Computed values

Within r2SCAN+rVV10//rev-vdW-DF2, RhF* dissociation to Rh* and F* on Rh(111) at a preadsorbed Zn coverage of 11.9 nm⁻² (slab cell with a surface area of 1.01 nm²) (remark: the same calculation in rev-vdW-DF2 missed its lab check on clean surfaces' barriers; the slab's lower magnetic state isn't used) is found to have an activation energy (E_a) relative to the adsorbed reactant state of 0.13 eV and a TS energy shift, covered minus clean surface, gas-referenced of -2.28 eV. the reaction Ru(Me-amd)2(CO)2* → Ru(CH3NC(CH3)NCH2)(Me-amd)(CO)2* + H* on Ru(10-15) precovered with 11.8 H per nm² (1.69 nm² cell, Me-amd: N,N'-dimethylacetamidinate) was studied in RPBE//rev-vdW-DF2 (remark: an adsorbed state may be short-lived), where its activation energy (E_a) relative to the adsorbed reactant state equals 0.96 eV. the surface dissociation step CHCHCHCH* + * → CHCHCCH* + H* on Hf/N-terminated HfN(100) was studied in optB88-vdW//rev-vdW-DF2 (remark: the same calculation in rev-vdW-DF2 missed its lab check), where its activation energy (E_a) relative to the adsorbed reactant state equals 1.32 eV. Within r2SCAN+rVV10//rev-vdW-DF2, the reaction SiH2I2* → SiHI2* + H* on Co/Si-terminated CoSi(100) precovered with 3.4 CH2CHCH2 per nm² (1.17 nm² cell) (remark: the same calculation in rev-vdW-DF2 missed its lab check on clean surfaces' barriers; the layer rearranges into a higher form than its reference, and a lower one may exist; it may split as it lands; the slab's lower magnetic state isn't used) is found to have an activation energy (E_a) relative to the adsorbed reactant state of 0.09 eV. Within r2SCAN+rVV10//rev-vdW-DF2, the reaction Ru(dmbd)(CO)3* → Ru(dmbd)(CO)2* + CO* on Al-terminated RuAl(100) precovered with 1.2 dmbd per nm² (1.61 nm² cell, dmbd: 2,3-dimethylbutadiene) (remark: the same calculation in rev-vdW-DF2 missed its lab check on clean surfaces' barriers; the barrier may be far too high, as the path may not begin at the reactant's lowest pose; the saddle has no imaginary mode on a rigid slab) is found to have an activation energy (E_a) relative to the adsorbed reactant state of 0.97 eV. Within rev-vdW-DF2, the reaction CH3OH* → CH3* + OH* on Mo(110) precovered with 4.5 N(CH3)2 per nm² (1.12 nm² cell) (remark: this method missed its lab check on clean surfaces' barriers; the layer rearranges into a higher form than its reference, and a lower one may exist; only an estimate, as no saddle converged) is found to have an activation energy (E_a) relative to the adsorbed reactant state of 0.90 eV, a reverse reaction barrier with respect to separately adsorbed products of 2.51 eV and an E_TS − E(gas-phase reactant) of 0.60 eV. the reaction SiIN(C(CH3)(NCH3))(CH3)* → Me-amd* + SiI* on Ni/Si-terminated NiSi(010) (axes b < a < c) (Me-amd: N,N'-dimethylacetamidinate) was studied in optB88-vdW//rev-vdW-DF2 (remark: the same calculation in rev-vdW-DF2 missed its lab check; the barrier may be too low, as DFT didn't follow the whole path), where its activation energy (E_a) relative to the adsorbed reactant state equals 0.22 eV. dissociation of adsorbed Pt(PF3) into Pt* and PF3* on Pt(111) was studied in RPBE//rev-vdW-DF2, where its activation energy (E_a) relative to the adsorbed reactant state equals 0.86 eV.